Simulation summary

Compound & Symmetry & Functional & Result \\
\hline
ordered LaSc$_{0.5}$Al$_{0.5}$N$_2$ & R3m, #160 & GGA-PBEsol & crystallographic density D$_x$ 6.164 g/cm³; average distance from each atom to its closest neighbor 2.339 Å; unit-cell edge length a 3.374 Å; c-axis lattice parameter 33.27 Å; average La-site bond length (6 nearest neighbors) 2.527 Å \\
ordered Sr$_{0.5}$Ca$_{0.5}$SnO$_3$ & P4/mmm, #123 & GGA-PBEsol & crystallographic density D$_x$ 5.791 g/cm³; average distance from each atom to its closest neighbor 2.188 Å; unit-cell edge length a 5.719 Å; c-axis lattice parameter 4.042 Å; average Sn-site bond length (6 nearest neighbors) 2.022 Å \\